DFT results

Cs2CuP (Cmcm, #63)
functional: r2SCAN+rVV10
m*_DOS (electrons): 0.69 m_e
NC (300 K): 1.4e+19 cm⁻³
CB1–CB2 separation: 0.76 eV
effective hole mass: 1.4 m_e
mh* (DOS): 1.7 m_e
valence band effective density of states Nv at room temperature: 5.3e+19 cm⁻³

La2PuS3 (P-3m1)
functional: DFT (r2SCAN)
unsigned on-site spin magnetic moment (Pu, w/ SOC): 4.82 μB
total spin magnetic moment with spin-orbit coupling: 5.32 μB per formula unit

Ba2MnTe3 (Cmcm)
functional: r2SCAN+rVV10
number of 5p electrons per tellurium atom in filled states: 5.2
occupied Te 5p band center relative to the valence band maximum: -1.38 eV

YCo2AsN (Cmcm, #63)
functional: DFT (r2SCAN)
largest sphere-integrated spin magnetic moment: 1.10 μB
avg. spin splitting (VBM − 1 eV to VBM): 0.052 eV
average spin splitting in the lowest 1 eV of unoccupied states: 0.072 eV
highest degree of spin polarisation of an electric current: 8 %
energy of the lowest competing magnetic order relative to the lowest altermagnetic order: 3.7 meV per magnetic atom

Y2In3 (Fdd2, #43)
functional: DFT (r2SCAN)
bulk modulus: 64 GPa

Rb2ZnSnBr6 (R-3)
functional: r2SCAN+rVV10
number of 5p electrons per tin atom in filled states: 1.5
number of 4p electrons per bromine atom in filled states: 5.6
occupied Br 4p band center relative to the valence band maximum: -2.42 eV

C20H40Cl2CoN8O6 (P-1)
functional: r2SCAN+rVV10
atomic volume: 9.1 Å^3/atom

Pb2CrF7 (P21/c, #14)
functional: r2SCAN+U
depth of the other spin channel's band edge below the valence band maximum: 1.02 eV
opposite-spin conduction band edge above the CBM: 0.71 eV

Cs2NaPu3O12 (R-3m, #166)
functional: r2SCAN+U
unsigned on-site spin magnetic moment (Pu, w/ SOC): 1.00 μB
total spin magnetic moment with spin-orbit coupling: 0.97 μB per formula unit

SrScAu2 (Fm-3m, #225)
functional: DFT (r2SCAN)
remark: elastically unstable
mass density: 9.46 g cm⁻³

HfZr7 (Immm, #71)
functional: DFT (r2SCAN)
unscreened intraband plasma energy: 2.87 eV
minimum Drude plasma frequency over polarization directions: 2.70 eV
lowest plasmon frequency: 16.36 eV
quasi-static Q_LSPR (−ε1/ε2) at 633 nm: 0.14
percentage of solar radiation absorbed by an opaque slab: 38 %
visible transmittance T_vis at a film thickness of 10 nm: 19 %

Ti3Cu3N (Fd-3m, #227)
functional: DFT (r2SCAN)
formation enthalpy: -0.69 eV/atom